Simulation summary

Mg3Gd4CaLi4Si4O16F8 (P1, #1) was studied in r2SCAN (remark: the magnetic order is undecided), where its site magnetic moment (max.) equals 6.87 Bohr magnetons, its magnetization equals 0.00 T and its energy by which FM order is favored over the best competing order equals 0.0 meV per magnetic atom.